DFT results

The (001) surface of K2Na2ThO4 (C2/m) (7.1 Å film) was studied in r²SCAN+D3(BJ)-ATM, where its electron affinity χ equals 0.80 eV.
Within N12, a two-dimensional crystal of monoclinic ordered InSe$_{0.75}$S$_{0.25}$ (Pm) (1 layer) (remark: doubtful) is found to have an electron affinity χ of 4.23 eV.
A Pb$_{Sn}$ center (next to 4 S and 2 Se) in a sheet of HfS$_3$Se$_3$Sn$_2$ (10% Pb) was studied in DFT (r2SCAN), where its electron affinity χ equals 5.83 eV.
Within hybrid DFT (HSE06), a (11$\bar{2}$0) slab of rhombohedral Ge$_2$HgS$_2$ (R$\bar{3}$m) (3.6 Å film) is found to have an electron affinity χ of 4.48 eV.